DFT results

[r2SCAN+rVV10] a-Si₃N₄ surface bearing 4.3 NH₂ groups and 4.3 NH groups per nm², reaction Ru(dmbd)(CO)3 → Ru(dmbd)(CO)2* + CO (Ru(dmbd)(CO)3 = tricarbonyl(2,3-dimethylbutadiene)ruthenium) at a full inhibitor layer of acetic acid (bound by AcOH + NH2* → C2H3O2* + NH3; 4.3 per nm²), less one molecule per cell,, slab cell with a surface area of 1.16 nm² (remark: not checked against measurements; its edge-sharing tetrahedra may be unusually reactive; one patch of a glass that a learned potential made; the slab has a lower form): reaction energy (from the separated reactants to the adsorbed products) = 0.49 eV
[r2SCAN-D4//ωB97X-D3(BJ)] gaseous ZrCpMe⁻, quartet, anion of: (cyclopentadienyl)(methyl)zirconium (remark: a ground state's spin is unsure): electronic energy of the doublet relative to the quartet = 0.08 eV